First-principles data

Formula & Symmetry & Theory & Volume [Å³/atom] \\
\hline
Ge1 O8 Zn6 & #225 & DFT (r2SCAN) & 10 \\
Ag2GeS2Te & Imm2 & PET-OMat-S (machine-learned potential) & 26 \\
F1 In1 Se1 & #186 & SevenNet-0 (machine-learned potential) & 20 \\
Li2LaBiTe4 & P2/m & DFT (r2SCAN) & 31 \\